Calculated properties

Q: What does DFT-r2SCAN give for the neutral Rb vacancy (17-fold site) in ZnRb₂AsH in P2₁/m (30-atom host supercell)?
A: The maximum host-atom displacement Δr_max is 0.227 Å.